{"compound": "disordered RuO2/Ru(0001) with 3.8 OH nm⁻², a stand-in for ruthenium's native oxide", "system": "inhibitor layer of butylphosphonic acid (bound by BuPO3H2 + OH* → PC4H10O3* + H2O), in-plane cell area 1.57 nm², areal density of 0.6 molecules/nm²", "method": "r2SCAN+rVV10", "remark": "one patch of a glass that a learned potential made; sensitive to the site", "mean length of the O-Ru bonds to the surface [Å]": 2.03, "mean Bader charge of a molecule's largest adsorbed fragment [e]": -0.45, "change in the cell's dipole moment from the uninhibited surface (positive if its positive end points outward) [e Å]": 0.24}